First-principles data

- K2CN2 (space group C2/m), Sr replacing K, 1-in-14 replacement: PBEsol energy of substitution 0.64 eV
- Ag3Cu2Al3 (space group P3m1), (11-20) surface, 5.7 Å film: PBEsol work function Φ 4.30 eV
- Ta4W4Mo3(100) (space group C2/m), film thickness 14.3 Å: r2SCAN+rVV10 DOS within ~0.2 eV of E_F 0.700 states/eV per atom
- InCrFBr2 (space group P4/mmm), neutral In-on-Cr antisite, 30-atom cell: HSE06 net spin magnetization integrated over the cell 19.51 Bohr magnetons, maximum spin magnetic moment on a single atom 3.219 Bohr magnetons
- Mg2Hf2Ti (space group I4/mmm): r2SCAN ΔH_f 0.02 eV/atom
- Hf3ZrS6Se2 (space group P3m1), neutral Zr-on-Hf antisite (site 3 of 3), 36-atom cell: DD-PBE0 calculated maximum bandgap in the neighbourhood of the Fermi energy 1.127 eV, calculated E_gap (HOMO-LUMO) 1.127 eV
- NbCr4Ga (space group F-43m): HISS DOS within ~0.4 eV of E_F 0.339 states/eV per atom
- ZnAl2Te4 (space group P-42m): DD-r2SCANH calculated maximum bandgap in the neighbourhood of the Fermi energy 2.639 eV, calculated E_gap (HOMO-LUMO) 2.639 eV
- Pb7SnS6Se2 (space group P-1), Cu substituting for Pb (next to 5 S and 1 Se), 1 in 14: r2SCAN (remark: doubtful: a label or description may not fit the structure that was computed) average distance from the impurity site to the 6 nearest atoms 2.805 Å
- BaPt2P3 (space group P21/c), Pd replacing Pt (site 1 of 3), 1-in-8 replacement: PET-OMat-S (machine-learned potential) energy of substitution 0.46 eV
- Ta2MoCrN4(11-20) (space group P-6m2), film thickness 4.2 Å: r2SCAN γ_surf 2.52 J m-2
- NbPd2 (space group Fmmm): HISS DOS within ~0.4 eV of E_F 0.362 states/eV per atom